TaCu$_{2}$Al(110) surface [P4mm], film thickness 8.0 Å | WC (remark: doubtful: it includes the strain energy of another functional's geometry) | E$_{surf}$: 2.31 J m⁻²